Calculated properties

HSE06 on r2SCAN+rVV10 geometries run on polar orthorhombic (Pca21) HfO2 with Sr on 6.25% of the cation sites and compensating vacancies on 3.12% of the O sites, stress-free, one quasi-random Hf30Sr2O62 cell, uniform polarization reversal with oxygen crossing the cation planes, through Pbcm finished: calculated electronic band gap (at the transition state) = 5.01 eV
r2SCAN run on coincidence interface of Cu(111) with N-terminated WC-type TaN(0001), 4:3 supercell match, relative rotation 30°, with the strain (-0.6% and -0.6%) applied to TaN (remark: not checked against measurements; an idealized interface) finished: work of separation for cleavage within the Cu, with its interfacial layer left attached = 3.32 J/m2
HSE06 on r2SCAN geometries run on amorphous In-Ga-Zn oxide (In:Ga:Zn = 5:1:6), In atom (bonded to 4 O; to 5 O without the defect; 3.34 Å from the defect) at an O vacancy (charge 0; the missing O was bonded to 3 In; nearest metals In at 1.3 Å, In at 2.2 Å, In at 3.0 Å, Zn at 3.3 Å and In at 3.3 Å) (remark: such values missed their lab check, which had only other elements; a learned potential made the glass; includes a lasting rearrangement of the glass) finished: C_Q (e²qQ/h) of ¹¹⁵In = 236 MHz
RPBE//rev-vdW-DF2 run on cyclic CH2CH2CH2CH2CH2 adsorbed on the Ru(10-11) surface (remark: the same calculation in rev-vdW-DF2 missed its lab check) finished: adsorption energy (negative values indicate binding) = 0.23 eV, formation energy referenced to gas-phase CH4 and H2 = 4.34 eV
HSE06 run on N on O's site in amorphous In-Ga oxide (In:Ga = 1:2) (remark: a learned potential made the glass; not checked against measurements, and a related check on crystals missed) finished: RMS deviation of the O vacancy filling reaction energy from its site average (source ½N2, q = 0 unfilled and -1 filled, electron chemical potential at the CBM) = 0.71 eV, RMS deviation of the O vacancy filling reaction energy from its site average (source ½N2, q = +2 unfilled and -1 filled, electron chemical potential at the CBM) = 0.88 eV
ωB97M-V/SMD//B3LYP-D4 run on aqueous cleavage of the Si-N bond of Si(NH2)2F-NHSiH3 (a cluster model of silicon nitride) by H2O2 (keeping its O-O bond), 1 M etchant, 3 more waters treated explicitly, associative channel (remark: this method missed its lab check) finished: Gibbs free energy of the reactant complex relative to the separated reactants at 25 °C = 21.7 kJ/mol, first transition-state free energy referenced to the reactants at infinite separation (silicon–oxygen bond formation, 25 °C) = 43.5 kJ/mol, ΔG of the first intermediate (adduct) vs. separated reactants at 25 °C = 32.0 kJ/mol, second-intermediate free energy referenced to the free reactants (adduct, 25 °C) = 52.4 kJ/mol, Gibbs free energy of the third intermediate (adduct) relative to the separated reactants at 25 °C = -21.3 kJ/mol, Gibbs free energy of the fourth intermediate (adduct) relative to the separated reactants at 25 °C = 2.1 kJ/mol
LDA run on wz-AlN with a cation-site Lu concentration of 8.33%, (0001) film, εxx = εyy = -3%, single SQS cell (Al44Lu4N48) (remark: the same calculation in HSE06 missed its lab check) finished: calculated electronic band gap (counting any defect levels) = 4.20 eV
r2SCAN run on P substituting for Si at the (112)[1-10] Σ3 symmetric tilt grain boundary in fluorite-type CoSi2, substituted for Si where the boundary is most open, one solute atom per 1.04 nm² of grain boundary (remark: not checked against measurements) finished: energy change on moving the solute from a substitutional site in bulk CoSi2 to the segregation site = 0.12 eV
LAK on r2SCAN geometries run on InGaZnO4 (amorphous), O atom (bonded to 2 In and 1 Zn; 2.81 Å from the defect) at an O vacancy holding one H (charge -1; as H on metal; the missing O was bonded to 1 In, 1 Ga and 2 Zn; nearest metals Ga at 1.7 Å, Zn at 2.0 Å, Zn at 2.4 Å, In at 3.1 Å and Ga at 3.2 Å) (remark: such values missed their lab check; a learned potential made the glass; it may ionize in a larger cell; metals trap two of the electrons, and in HSE06 such forms are almost never as stable as charge +1; the sign means little, as η is near 1) finished: NQCC C_Q for ¹⁷O = -5.05 MHz
ωB97M-V//ωB97X-D3(BJ) run on GeFBr3⁻(g) → GeFBr2⁻(g) + Br(g) (remark: not checked against measurements) finished: dissociation energy D_0 = 1.42 eV
r2SCAN+rVV10 with HSE06 band edges run on cristobalite-like GeSe2 (I-42d, No. 122), gallium substitutional on germanium (Ga_Ge), dopant-favourable growth limit, (Δμ_Ga, Δμ_Ge) = (-1.74, -0.9) eV with respect to the elements (remark: not checked against measurements) finished: formation energy at the VBM for charge state +1 = 0.81 eV, formation energy at the VBM for charge state -1 = 1.27 eV, formation energy with the Fermi level at midgap = 0.08 eV
LDA + Kubo-Greenwood on PBEsol geometries run on W2N (I4_1/amd, No. 141), random distribution of nitrogen vacancies, 19% of N sites, equivalent to 6.2 per 100 total lattice sites, no thermal vibrations, isotropic average (remark: not checked against measurements) finished: ρ_res = 66.3 μΩ-cm, residual electrical resistivity normalized by defect concentration = 11 μΩ cm per % of sites
r2SCAN + T-matrix and Boltzmann transport run on wurtzite AlN, phosphorus substitutional on aluminum (P_Al), charge +2, defect conc. 1E20 cm-3, w/o free-carrier scattering (remark: this method missed its lab check on dopants that give free carriers) finished: average phonon-defect scattering rate at 2 THz due to the mass difference only = 0.0025 ns⁻¹, average phonon-defect scattering rate at 3 THz due to the mass difference only = 0.014 ns⁻¹, average phonon-defect scattering rate at 4 THz due to the mass difference only = 0.047 ns⁻¹, average phonon-defect scattering rate at 6 THz due to the mass difference only = 0.37 ns⁻¹, average phonon-defect scattering rate at 8 THz due to the mass difference only = 2.5 ns⁻¹, average phonon-defect scattering rate at 12 THz due to the mass difference only = 2.9 ns⁻¹
rev-vdW-DF2//r2SCAN+rVV10 run on Hf(NMe2)4 adsorbed on fluorinated β-Ga2O3(010), with 2.9 terminal F and 8.7 bridging F per nm², adsorbed without dissociation, 0.73/nm² (remark: not checked against measurements; the surface is metastable, as it has a lower form; a bond of the surface opens) finished: E_ads (negative for stable adsorption) = -3.36 eV
rev-vdW-DF2 run on hydroxylated bixbyite In2O3(111) surface with 3.4 bridging OH/nm², band of the O-H stretch of OH bonded to Hf and In (one mode per cell) at the reacting site after the step O-H* + HfCl4 → O-HfCl3* + HCl, computational cell 1.8 nm² in area (remark: the product may have lower forms) finished: mean length of the bonds involved in the stretch = 0.976 Å
HSE06 ΔSCF run on (110) In0.5Ga0.5As capped with Al2O3, Al atom (bonded to 4 O at 1.75 to 1.96 Å and 1 As at 2.53 Å; 1.7 Å into the amorphous Al2O3 from the interface) in a stack (remark: atoms' shifts narrowly missed their lab check; one small model of the interface; the alloy is an ordered stand-in; the frozen core made Al's shifts 12% off in test molecules) finished: Al 2p core-level shift with respect to the mean binding energy in the a-Al2O3 interior = -0.80 eV